compound; system; theory; remark; tilt of the tails from the surface normal [degrees]
hydroxylated alpha-Al2O3(1-102), 4.1 terminal OH nm⁻² and 4.1 bridging OH nm⁻²; ordered monolayer of the silanetriol C12H28O3Si (O-H* + R-Si(OH)3 → O-Si(OH)2R* + H2O, R = dodecyl), 4.11 molecules per nm², 1 per cell; rev-vdW-DF2; "this kind of calculation missed its lab check; such tilts were far too large; the silanes aren't cross-linked; protons moved, so the layer isn't quite the equation's product"; 42
clean (-111) surface of monoclinic ZrO2; ordered monolayer of the phosphonic acid C11H26NO3P (R-PO(OH)2 → RPO3H* + H*, R = 11-aminoundecyl, H* on a surface anion), 2.25 molecules per nm², 1 per cell; rev-vdW-DF2; "this kind of calculation missed its lab check; such tilts were far too large; protons moved, so the layer isn't quite the equation's product"; 68